Calculated properties

trigonal BaSi2 in P-3m1 by r²SCAN+rVV10 => enthalpy of formation -0.5 eV atom⁻¹; vs observed: BaSi2 (Pnma): formation enthalpy = -36.6 kcal/mol (298 K)
La2DyAl in P4/mmm, tetragonal by r2SCAN meta-GGA => enthalpy of formation -0.2 eV atom⁻¹
Zr2MoP2 in P4/mbm, tetragonal by r2SCAN meta-GGA => enthalpy of formation -1.1 eV atom⁻¹
Hf2Zr3Ir3N in Cmcm, orthorhombic by r2SCAN meta-GGA => enthalpy of formation -1.1 eV atom⁻¹